[HSE06+D3(BJ)] TaWS4 (Pmmn), sheet, 1 layer: WF = 6.07 eV
[DFT (r2SCAN)] monoclinic HfTiVSe6 (Cm), two-dimensional (2D) nanosheet, number of layers: 2: WF = 5.83 eV
[hybrid DFT (HSE06)] (100) tetragonal FePt4 surface (I4/m), 6.1-Å-thick slab: WF = 5.03 eV
[DFT (r2SCAN)] (001) B1 uranium monoantimonide surface, 18.3-Å-thick slab (remark: doubtful: the cell isn't fully relaxed): WF = 3.75 eV
[hybrid DFT (HSE06)] Ir3Zn2 (R-3m), (10-11) surface, 9.4 Å film: WF = 4.86 eV
[hybrid DFT (HSE06)] Nb8Au (I4/mmm), (110) surface, 20.5 Å film: WF = 4.48 eV
[BLYP] Mg3Rh2Zn4 (C2/m), (100) surface, 4.2 Å film: WF = 3.14 eV
[r2SCAN+SOC] AgCu5 (P4/mmm), (110) surface, 7.5 Å film: WF = 4.51 eV
[r2SCAN+SOC] (100) orthorhombic Zr2Zn3 surface (Fdd2), 4.6-Å-thick slab: WF = 4.22 eV
[vdW-DF2] (100) tetragonal WCoNi2 surface (I4/mmm), 7.0-Å-thick slab: WF = 4.50 eV
[DFT (r2SCAN)] (010) monoclinic FeRhS4 surface (P2_1/c), 11.0-Å-thick slab (remark: doubtful: the cells may be in different spin or electronic states, so their differences needn't come from the stated change): WF = 4.77 eV
[HSE12s+SOC] SrScPd2Al (I-4m2), (100) surface, 8.5 Å film: WF = 3.33 eV
[hybrid DFT (HSE06)] (110) cubic LaYCu2 surface (Fm-3m), 7.5-Å-thick slab: WF = 2.96 eV
[HISS] MnPtCuAl, (110)-oriented film, thickness ~11 Å, Cd replacing the outermost Al atoms: WF = 4.50 eV
[DFT (r2SCAN)] Sc3Sb2Te, (010)-oriented film, t_film ≈ 12 Å, surface ∥ parent {110}_cubic, outermost Sb → Bi: WF = 3.96 eV
[EV93] (001) orthorhombic Zr2CuSi4 surface (Cmcm), 7.3-Å-thick slab: WF = 3.91 eV